Crystal	System	Functional	Remark	Initial-state In 1s binding-energy shift (relative to its element's mean in the defect-free film) [eV]	Initial-state In 1s binding-energy shift (relative to the same atom without the defect) [eV]
non-crystalline In–Ga–Zn oxide with [In]:[Ga]:[Zn] = 3:2:1	In atom (bonded to 5 O; to 6 O without the defect; 3.69 Å from the defect) at interstitial H (charge -1; as a hydroxyl; nearest metals Zn at 2.6 Å, Ga at 2.6 Å, In at 2.8 Å, Ga at 2.9 Å and Zn at 3.3 Å)	DFT (r2SCAN)	not checked against measurements; a learned potential made the glass; metals trap two of the electrons, and in HSE06 such forms are almost never as stable as charge +1; includes a lasting rearrangement of the glass; without the cell's charged background, about 0.2 eV higher per unit of positive charge; with the core hole its sign may differ	0.08	0.18
amorphous In-Ga-Zn oxide (In:Ga:Zn = 5:1:6)	In atom (bonded to 6 O; 3.09 Å from the defect) at interstitial H (charge +1; as a hydroxyl; nearest metals Zn at 2.2 Å, Zn at 2.5 Å, In at 2.6 Å, In at 2.7 Å and Ga at 2.9 Å)	DFT (r2SCAN)	not checked against measurements; a learned potential made the glass; without the cell's charged background, about 0.2 eV higher per unit of positive charge; with the core hole its sign may differ	0.13	0.13
non-crystalline In–Ga–Zn oxide with [In]:[Ga]:[Zn] = 10:1:1	In atom (bonded to 5 O; 2.75 Å from the defect) at interstitial H (charge +1; as a hydroxyl; nearest metals In at 2.7 Å, In at 2.7 Å, In at 2.8 Å, In at 2.8 Å and In at 2.9 Å)	DFT (r2SCAN)	not checked against measurements; a learned potential made the glass; without the cell's charged background, about 0.2 eV higher per unit of positive charge; with the core hole its sign may differ	0.20	0.26
amorphous In-Ga-Zn oxide (In:Ga:Zn = 3:1:2)	In atom (bonded to 5 O and 1 H; to 5 O without the defect; 1.83 Å from the defect) at an O vacancy holding one H (charge -1; as H on metal; the missing O was bonded to 3 In and 1 Zn; nearest metals Zn at 1.7 Å, In at 2.1 Å, In at 2.4 Å, In at 2.5 Å and In at 3.5 Å)	DFT (r2SCAN)	not checked against measurements; a learned potential made the glass; it may ionize in a larger cell; metals trap two of the electrons, and in HSE06 such forms are almost never as stable as charge +1; without the cell's charged background, about 0.2 eV higher per unit of positive charge; with the core hole its sign may differ	-0.15	-0.10
In-Zn-O in the amorphous phase (In:Zn at. ratio 1:5)	In atom (with a share of the trapped electrons; neighbours O at 2.10, 2.21 and 2.23 Å; nearest metal Zn at 2.60 Å; 4.26 Å from the defect) at interstitial H (charge -1; as a hydroxyl; nearest metals Zn at 2.3 Å, Zn at 2.3 Å, Zn at 2.6 Å, Zn at 2.7 Å and Zn at 2.9 Å)	DFT (r2SCAN)	not checked against measurements; a learned potential made the glass; it may ionize in a larger cell; metals trap two of the electrons, and in HSE06 such forms are almost never as stable as charge +1; without the cell's charged background, about 0.2 eV higher per unit of positive charge; with the core hole its sign may differ	-0.08	-0.16
amorphous In-Zn oxide (In:Zn = 1:1)	In atom (bonded to 5 O and 1 H; to 5 O without the defect; 1.93 Å from the defect) at interstitial H (charge -1; as H on metal; nearest metals Zn at 1.8 Å, In at 1.9 Å, Zn at 2.0 Å, Zn at 3.0 Å and In at 3.1 Å)	DFT (r2SCAN)	not checked against measurements; a learned potential made the glass; it may ionize in a larger cell; usually not the lowest form at this charge; without the cell's charged background, about 0.2 eV higher per unit of positive charge; with the core hole its sign may differ	-0.55	-0.31
amorphous InGaZnO₄ with a low mass density of 4.75 g cm⁻³	In atom (bonded to 5 O; 2.95 Å from the defect) at interstitial H (charge +1; as a hydroxyl; nearest metals Ga at 2.5 Å, In at 2.8 Å, In at 2.9 Å, In at 3.0 Å and In at 3.0 Å)	DFT (r2SCAN)	not checked against measurements; a learned potential made the glass; includes a lasting rearrangement of the glass; without the cell's charged background, about 0.2 eV higher per unit of positive charge; with the core hole its sign may differ	-0.25	0.31
non-crystalline In–Ga–Zn oxide with [In]:[Ga]:[Zn] = 4:1:1	In atom (bonded to 4 O; 3.49 Å from the defect) at an O vacancy holding one H (charge +1; as H on metal; the missing O was bonded to 1 In and 2 Ga; nearest metals Ga at 1.8 Å, In at 2.3 Å, Ga at 2.7 Å, In at 3.6 Å and In at 3.6 Å)	DFT (r2SCAN)	not checked against measurements; a learned potential made the glass; without the cell's charged background, about 0.2 eV higher per unit of positive charge; with the core hole its sign may differ	0.35	-0.05